{"compound": "Si2N2O", "space_group": "Cmc21", "system": "Cr on Si's site, charge 0, spin 1, about C1 symmetry, nucleus: Si with 1 O at 1.62 Å and 3 N at 1.72 Å, 3.06 Å from the atom with the most spin", "method": "DFT-HSE06", "remark": "the isotropic part lacks core polarization", "A_iso(²⁹Si) [MHz]": -10.8, "²⁹Si dipolar hyperfine coupling T (A∥ = a_iso + 2T) [MHz]": -1.12}
{"compound": "4H-SiC", "space_group": "P63mc", "system": "technetium substitutional on silicon (Tc_{Si}), 4H polytype, charge +1, spin 1, on the quasi-cubic site of Si, about C3v symmetry, nucleus: Si with 4 C at 1.87 to 1.91 Å, 3.09 Å from the atom with the most spin, mean of 3 alike", "method": "PBEsol on HSE06 geometries", "remark": "the isotropic part lacks core polarization", "A_iso(²⁹Si) [MHz]": -24.9, "²⁹Si dipolar hyperfine coupling T (A∥ = a_iso + 2T) [MHz]": -2.26}
{"compound": "alpha-quartz SiO2", "space_group": "P3221", "system": "C on O's site next to interstitial Cu, charge +2, spin 1/2, about C1 symmetry, nucleus: Si with 3 O at 1.59 to 1.60 Å and 1 C at 1.85 Å, 1.85 Å from the atom with the most spin", "method": "PBEsol on HSE06 geometries", "remark": "may be spin-contaminated; the isotropic part lacks core polarization", "A_iso(²⁹Si) [MHz]": 18.9, "²⁹Si dipolar hyperfine coupling T (A∥ = a_iso + 2T) [MHz]": -2.22}
{"compound": "zircon-type ZrSiO4", "system": "silicon–oxygen divacancy (V_{Si}–V_{O}), charge -3, spin 1/2, about Cs symmetry, nucleus: Si with 4 O at 1.62 Å, 3.65 Å from the atom with the most spin", "method": "PBEsol on HSE06 geometries", "remark": "the isotropic part lacks core polarization", "A_iso(²⁹Si) [MHz]": -23.3, "²⁹Si dipolar hyperfine coupling T (A∥ = a_iso + 2T) [MHz]": -1.02}
{"compound": "diamond cubic Si", "system": "rhenium at an interstitial site (Re_{i}), charge 0, spin 1/2, about D2 symmetry, nucleus: Si with 4 Si at 2.35 to 2.39 Å and 1 Re at 2.72 Å, 2.72 Å from the atom with the most spin, mean of 2 alike, the higher in axial coupling's size of 2 such", "method": "r²SCAN on HSE06 geometries", "remark": "rough, as it's sensitive to the k-mesh; the isotropic part lacks core polarization", "A_iso(²⁹Si) [MHz]": 21.3, "²⁹Si dipolar hyperfine coupling T (A∥ = a_iso + 2T) [MHz]": -0.84}
{"compound": "HfZrO4", "space_group": "Pc", "system": "oxygen–silicon complex (O_{i}–Si_{Hf}), polar orthorhombic phase, Hf and Zr in alternate (001) planes, charge -1, spin 1/2, about C1 symmetry, nucleus: Si with 6 O at 1.74 to 2.01 Å, part of the defect, 1.75 Å from the atom with the most spin", "method": "r²SCAN on HSE06 geometries", "remark": "this charge is never the stable one; the isotropic part lacks core polarization", "A_iso(²⁹Si) [MHz]": 19.7, "²⁹Si dipolar hyperfine coupling T (A∥ = a_iso + 2T) [MHz]": -0.83}
{"compound": "beta-Si3N4", "space_group": "P63/m", "system": "Al on Si's site next to Hf on Si's site, charge 0, spin 1/2, about Cs symmetry, nucleus: Si with 4 N at 1.73 to 1.75 Å, 3.26 Å from the atom with the most spin, mean of 2 alike", "method": "PBEsol on HSE06 geometries", "remark": "the isotropic part lacks core polarization", "A_iso(²⁹Si) [MHz]": 4.27, "²⁹Si dipolar hyperfine coupling T (A∥ = a_iso + 2T) [MHz]": -0.34}
{"compound": "zincblende SiGe", "system": "cadmium substitutional on silicon (Cd_{Si}), an ordered alloy, charge 0, spin 1, about C3v symmetry, nucleus: Si with 4 Ge at 2.38 to 2.41 Å, 2.38 Å from the atom with the most spin, mean of 6 alike", "method": "PBEsol on HSE06 geometries", "remark": "the ground state is unsure; probably depends on the cell's size; the isotropic part lacks core polarization", "A_iso(²⁹Si) [MHz]": -1.17, "²⁹Si dipolar hyperfine coupling T (A∥ = a_iso + 2T) [MHz]": -1.60}
{"compound": "zircon-type HfSiO4", "system": "lanthanum–aluminum complex (La_{Hf}–Al_{Si}), charge -1, spin 1/2, about C1 symmetry, nucleus: Si with 4 O at 1.62 to 1.64 Å, 2.95 Å from the atom with the most spin", "method": "PBEsol on HSE06 geometries", "remark": "the isotropic part lacks core polarization", "A_iso(²⁹Si) [MHz]": 6.49, "²⁹Si dipolar hyperfine coupling T (A∥ = a_iso + 2T) [MHz]": -0.40}
{"compound": "c-BN", "system": "vacancy–silicon complex (V_{N}–Si_{B}), charge 0, spin 1, about C3v symmetry, nucleus: Si with 3 N at 1.85 Å and 3 B at 2.18 Å, part of the defect and with the most spin", "method": "PBEsol on HSE06 geometries", "remark": "the isotropic part lacks core polarization", "A_iso(²⁹Si) [MHz]": 17.8, "²⁹Si dipolar hyperfine coupling T (A∥ = a_iso + 2T) [MHz]": 12.0}